First-principles data

Q: What does LC-ωPBE-D3(BJ)/SMD//B3LYP-D4 give for the aqueous cleavage of the Si-O bond of Si(OH)2-O in the ring Si(OH)2O(SiH2O)4 (a cluster model of SiO2) by HF2⁻ (3 further explicit waters, etchant at 1 mol/L, associative path) (remark: this method missed its lab check)?
A: The reactant-complex free energy at 25 °C, referenced to the free reactants is 7.5 kJ/mol, the relative Gibbs energy of TS1 (Si-F formation, 25 °C, separated reactants taken as zero) is 40.6 kJ/mol, the G_rel of the 1st intermediate (adduct, T = 25 °C, referenced to separated reactants) is 22.6 kJ/mol, the ΔG‡ of TS2 (2 H transfers) measured from the separated reactants at 25 °C is 53.2 kJ/mol, the ΔG(separated reactants → adduct Int2) at 25 °C is 36.9 kJ/mol and the TS3 free energy vs. free reactants (Si-O bond rupture, 25 °C) is 45.7 kJ/mol.

Q: What does ωB97M-V/C-PCM//B3LYP-D4 with no outer waters give for aqueous complex formation ([Co(H₂O)₆]^2+ + C₂H₈N₂ = [Co(C₂H₈N₂)(H₂O)₄]^2+ + 2 H₂O) (ligand, in any protonation state: ethylenediamine) (remark: the same calculation in ωB97M-V/SMD missed its lab check)?
A: The log10 K_assoc at T = 25 °C is 14.4.

Task: estimate the PBEsol on HSE06 geometries result for Ge_Si–Nᵢ in Si (charge 0, spin 1/2, about Cs symmetry, nucleus: Si with 1 N at 1.73 Å and 3 Si at 2.29 to 2.66 Å, with the most spin) (remark: the isotropic part lacks core polarization).
Answer: isotropic hyperfine constant a(²⁹Si) -109 MHz and ²⁹Si anisotropic HFCC A_aniso (A∥ = A_iso + 2A_aniso) -34.8 MHz

Q: What does scalar-relativistic r2SCAN give for an isolated pair of neutral Be and As atoms (lowest electronic state found, classical scattering by the repulsive part of the potential, As striking Be at rest, by laboratory energy) (remark: not checked against measurements)?
A: The Sn at 931 eV is 352 eV Å², the Sn at 2794 eV is 550 eV Å², the Sn at 9313 eV is 785 eV Å² and the Sn at 27940 eV is 905 eV Å².

Task: estimate the DFT-HSE06 result for substitutional N at the O site in low-density amorphous InGaZnO₄ (ρ = 5.24 g/cm³) (at an O site originally bonded to Ga at 1.86 Å, Ga at 1.90 Å, Zn at 2.03 Å, Zn at 2.27 Å, Fermi level at the conduction band minimum, against ½N2 and ½O2) (remark: a learned potential made the glass; not checked against measurements, and a related check on crystals missed; a single hole may be bound too weakly; one site in one model).
Answer: formation energy at charge 0 4.67 eV

Q: What does r2SCAN+rVV10 give for Mg-doped wurtzite ZnO with Mg on 66.7% of cation sites ((0001) film at +1% biaxial strain, one quasi-random Mg32Zn16O48 cell, single domain) (remark: not checked against measurements)?
A: The 33 component of the piezoelectric stress tensor e is 1.93 C/m2, the 31 component of the piezoelectric stress tensor e is -0.67 C/m2, the 15 component of the piezoelectric stress tensor e is -0.39 C/m2 and the e31,eff of a substrate-clamped thin film is -2.17 C/m2.

Q: What does r2SCAN+rVV10 give for the reaction H* + H* → H2(g) (recombinative desorption) at neighbouring atoms of two dimers in one row (Si-H and Sn-H) on otherwise clean Si(001)-2×1 (2.36 nm² cell) (remark: not checked against measurements; a state with two lone dangling bonds may have a lower, spin-polarized form; includes a rearrangement after desorption)?
A: The desorption energy of the gaseous product is -0.17 eV.

Q: What does DFT-r2SCAN give for S solute at the Σ7(213̄0)[0001] STGB in hcp Ru (one solute atom per 0.61 nm²) (remark: only its sign was checked against measurements; the host has moments that may be an artifact)?
A: The Rice-Wang change in cleavage work per impurity atom (negative when embrittling), impurity left in place on cleavage is -2.37 eV and the W_sep(segregated) − W_sep(clean), as-cleaved solute position is -0.62 J/m2.